Computed values

[r²SCAN] Cu3Ca2 [Cmce, orthorhombic]: avg. Bader vol. (Ca) = 15.1 Å3, avg. Bader vol. (Cu) = 22.9 Å3
[r²SCAN] RuCd2Na3O6 [C2/m, monoclinic]: avg. Bader vol. (Na) = 8.1 Å3, avg. Bader vol. (Cd) = 14.6 Å3, avg. Bader vol. (Ru) = 10.0 Å3, avg. Bader vol. (O) = 14.0 Å3
[r²SCAN] Cs3HSe2O8 [P21/m, monoclinic]: avg. Bader vol. (Cs) = 35.3 Å3, avg. Bader vol. (H) = 1.3 Å3, avg. Bader vol. (Se) = 8.6 Å3, avg. Bader vol. (O) = 18.3 Å3
[r²SCAN] Cr3Zr [R-3m, rhombohedral]: avg. Bader vol. (Zr) = 16.7 Å3, avg. Bader vol. (Cr) = 16.2 Å3
[r²SCAN+rVV10] C18H32MnN2O8P2 [P-1]: avg. Bader vol. (N) = 13.8 Å3, avg. Bader vol. (H) = 5.8 Å3, avg. Bader vol. (Mn) = 10.0 Å3, avg. Bader vol. (C) = 10.0 Å3, avg. Bader vol. (P) = 3.5 Å3, avg. Bader vol. (O) = 16.9 Å3
[r²SCAN] Ca3Pd2Ga4 [C2/m]: avg. Bader vol. (Ca) = 14.6 Å3, avg. Bader vol. (Pd) = 26.1 Å3, avg. Bader vol. (Ga) = 24.5 Å3
[r²SCAN] elpasolite Rb2KScF6 [Fm-3m]: avg. Bader vol. (Rb) = 27.8 Å3, avg. Bader vol. (K) = 17.4 Å3, avg. Bader vol. (Sc) = 7.9 Å3, avg. Bader vol. (F) = 17.1 Å3
[r²SCAN] Ga3CuNi4Y2 [P-4m2, tetragonal]: avg. Bader vol. (Y) = 15.0 Å3, avg. Bader vol. (Ni) = 15.8 Å3, avg. Bader vol. (Cu) = 14.5 Å3, avg. Bader vol. (Ga) = 16.2 Å3
[r²SCAN] Ga4NbTi2 [I4/mmm, tetragonal]: avg. Bader vol. (Ti) = 11.0 Å3, avg. Bader vol. (Nb) = 17.7 Å3, avg. Bader vol. (Ga) = 17.8 Å3
[r²SCAN+rVV10] GeTe3 [Pmm2, orthorhombic]: avg. Bader vol. (Ge) = 23.2 Å3, avg. Bader vol. (Te) = 32.3 Å3
[r²SCAN] AlZrMg2 [P4/mmm, tetragonal]: avg. Bader vol. (Mg) = 7.9 Å3, avg. Bader vol. (Zr) = 27.2 Å3, avg. Bader vol. (Al) = 34.2 Å3
[r²SCAN] CuRuYSi2 [I-4m2, tetragonal]: avg. Bader vol. (Y) = 14.7 Å3, avg. Bader vol. (Ru) = 19.8 Å3, avg. Bader vol. (Cu) = 13.4 Å3, avg. Bader vol. (Si) = 15.9 Å3
[r²SCAN+U] NaNiInCl6 [P-31c]: avg. Bader vol. (Na) = 9.7 Å3, avg. Bader vol. (Ni) = 10.2 Å3, avg. Bader vol. (In) = 13.6 Å3, avg. Bader vol. (Cl) = 30.1 Å3
[r²SCAN] V14MoRh [P4/mmm]: avg. Bader vol. (V) = 12.5 Å3, avg. Bader vol. (Mo) = 18.9 Å3, avg. Bader vol. (Rh) = 20.1 Å3
[r²SCAN] ZnNa3B5O10 [P21/c, monoclinic]: avg. Bader vol. (Na) = 8.9 Å3, avg. Bader vol. (Zn) = 10.6 Å3, avg. Bader vol. (B) = 1.6 Å3, avg. Bader vol. (O) = 16.8 Å3
[r²SCAN] In2AgY [P4/mmm, tetragonal]: avg. Bader vol. (Y) = 16.6 Å3, avg. Bader vol. (Ag) = 24.1 Å3, avg. Bader vol. (In) = 25.9 Å3